Calculated properties

We ran PBE+D3(BJ) on an atomically thin sheet of magnesium alanate (space group P-3m1) (1 layer thick) and found that its thickness between the outermost atoms is 6.821 Å and its lattice parameter a is 5.177 Å. We ran GGA-PBEsol on a neutral missing Na atom in a sheet of NaTiWO4 (28 atoms/cell) and found that its thickness between the outermost atoms is 8.148 Å, its avg. 1NN radial relaxation around the defect (+ outward, − inward) is 0.073 Å and its displacement d_max of the most displaced host atom is 0.090 Å. When a neutral missing Li atom (9-fold site) in a sheet of Li4OI2 (28 atoms/cell) is calculated with GGA-PBEsol, the thickness between the outermost atoms is 4.687 Å and the displacement d_max of the most displaced host atom is 0.150 Å. When Ga incorporated on the Ge sublattice in a sheet of germanium disulfide (with 8.33% gallium) is calculated with GGA-PBEsol, the thickness between the outermost atoms is 2.961 Å, the ⟨dNN⟩ (dopant site, 4-fold coordination) is 2.307 Å and the relative change in area per atom is -0.442 %. When a neutral Cd vacancy in a sheet of CdBiO2Cl (20-atom cell) is calculated with GGA-PBEsol, the thickness between the outermost atoms is 6.062 Å, the avg. 1NN radial relaxation around the defect (+ outward, − inward) is 0.343 Å and the displacement d_max of the most displaced host atom is 1.827 Å. We ran GGA-PBE on Cl incorporated on the Se sublattice (next to 1 Hf and 2 Ta) in a sheet of HfTaSe4 (with 12.5% chlorine) and found that its thickness between the outermost atoms is 3.482 Å, its ⟨dNN⟩ (dopant site, 3-fold coordination) is 2.695 Å and its relative change in area per atom is 0.513 %. We ran GGA-PBE on a neutral missing Ta atom in a sheet of TaWSe4 (36 atoms/cell) and found that its thickness between the outermost atoms is 3.572 Å, its avg. 1NN radial relaxation around the defect (+ outward, − inward) is 0.060 Å and its displacement d_max of the most displaced host atom is 0.160 Å. When a neutral missing Te atom in a sheet of MoSTe (36 atoms/cell) is calculated with GGA-PBE, the thickness between the outermost atoms is 3.552 Å, the avg. 1NN radial relaxation around the defect (+ outward, − inward) is -0.052 Å and the displacement d_max of the most displaced host atom is 0.149 Å. We ran r2SCAN+rVV10 on an atomically thin sheet of r-boron nitride (space group R3m) (4 layers thick) (remark: doubtful) and found that its thickness between the outermost atoms is 9.823 Å. When a neutral Te-on-Ga antisite (site 3 of 3) in a sheet of GaTe (36-atom cell) is calculated with GGA-PBE, the thickness between the outermost atoms is 5.459 Å, the avg. 1NN radial relaxation around the defect (+ outward, − inward) is 0.359 Å and the displacement d_max of the most displaced host atom is 0.613 Å. We ran rev-vdW-DF2 on an atomically thin sheet of brucite-type H2CoO2 (1 layer thick) and found that its thickness between the outermost atoms is 4.104 Å and its lattice parameter a is 3.075 Å. We ran GGA-PBE on P substituting for Se in a sheet of HfSeTe (under +2.4% of biaxial strain in its plane, 25% P) and found that its thickness between the outermost atoms is 3.664 Å, its ⟨dNN⟩ (dopant site, 3-fold coordination) is 2.559 Å and its relative change in area per atom is 0.000 %. When a neutral Si-on-Sn antisite (site 1 of 2) in a sheet of Sn3SiS8 (24-atom cell) is calculated with GGA-PBEsol, the thickness between the outermost atoms is 2.976 Å, the avg. 1NN radial relaxation around the defect (+ outward, − inward) is -0.203 Å and the displacement d_max of the most displaced host atom is 0.217 Å. We ran GGA-PBEsol on a neutral missing Te atom (next to 3 Ga) in a sheet of InGaTe2 (36 atoms/cell) and found that its thickness between the outermost atoms is 5.694 Å, its avg. 1NN radial relaxation around the defect (+ outward, − inward) is -0.346 Å and its displacement d_max of the most displaced host atom is 0.401 Å. When an atomically thin sheet of HSnPO3 (space group Cc) (2 layers thick) is calculated with r2SCAN+rVV10, the thickness between the outermost atoms is 10.68 Å and the average layer-to-layer distance is 6.083 Å. We ran GGA-PBE on a neutral Se antisite on the Ga site in a sheet of gallium selenide (36 atoms/cell) and found that its thickness between the outermost atoms is 4.950 Å, its avg. 1NN radial relaxation around the defect (+ outward, − inward) is 0.214 Å and its displacement d_max of the most displaced host atom is 0.249 Å.